{"formula": "gaseous InCl3(NCMe)", "case": "name: (acetonitrile)trichloroindium", "xc": "ωB97X-D3(BJ)", "zero-point energy [eV]": 1.377}
{"formula": "gaseous TiF(OH)", "case": "name: fluoro(hydroxo)titanium", "xc": "ωB97X-D3(BJ)", "zero-point energy [eV]": 0.392}
{"formula": "gaseous Cr(PF3)⁻", "case": "sextet, anion of: (trifluorophosphine)chromium", "xc": "ωB97X-D3(BJ)", "zero-point energy [eV]": 0.227, "lowest harmonic wavenumber [cm-1]": 93, "highest harmonic wavenumber [cm-1]": 798}
{"formula": "gaseous Sr(OH)⁺", "case": "singlet, cation of: hydroxostrontium", "xc": "ωB97X-D3(BJ)", "zero-point energy [eV]": 0.344}
{"formula": "gaseous CFClBr2⁻", "case": "doublet, anion of: dibromochlorofluoromethane", "xc": "ωB97X-D3(BJ)", "zero-point energy [eV]": 0.221, "lowest harmonic wavenumber [cm-1]": 52, "highest harmonic wavenumber [cm-1]": 1076}
{"formula": "gaseous CF3I⁺", "case": "doublet, cation of: trifluoroiodomethane", "xc": "ωB97X-D3(BJ)", "zero-point energy [eV]": 0.381, "lowest harmonic wavenumber [cm-1]": 169, "highest harmonic wavenumber [cm-1]": 1377}
{"formula": "gaseous Ru(CO)2(CNMe)", "case": "name: dicarbonyl(methyl isocyanide)ruthenium", "xc": "ωB97X-D3(BJ)", "zero-point energy [eV]": 1.754}
{"formula": "gaseous TaEtCl4⁻", "case": "doublet, anion of: tetrachloro(ethyl)tantalum", "xc": "ωB97X-D3(BJ)", "zero-point energy [eV]": 1.884}